First-principles data

[r2SCAN+rVV10] F-terminated Si(100)-(2×1), one F per dimer atom, etch step (*Si)SiF3 + Cl(g) → *Si• + SiClF3(g) (Cl• breaking the last Si-Si back bond; once the site has reacted with 2 F2), A = 1.18 nm² per surface cell (remark: not checked against measurements; without the halogen atom's spin-orbit coupling): energy of adsorption before the reaction step (negative if bound) = -0.17 eV, ΔE (separated reactants → separated products) = -2.35 eV
[transition-state theory with Eckart tunneling on r2SCAN-D4//ωB97X-D3(BJ) (ωB97X-V for some structures)] reaction of WOF4 with SiHCl3 to form WO(SiCl3)F3 and HF in the gas phase (remark: not checked against measurements): decadic logarithm of the reaction rate constant in cm³ per molecule per second at 100 °C in the high-pressure limit = -41.3, decadic logarithm of the reaction rate constant in cm³ per molecule per second at 200 °C in the high-pressure limit = -35.7, decadic logarithm of the reaction rate constant in cm³ per molecule per second at 300 °C in the high-pressure limit = -32.0, decadic logarithm of the reaction rate constant in cm³ per molecule per second at 400 °C in the high-pressure limit = -29.4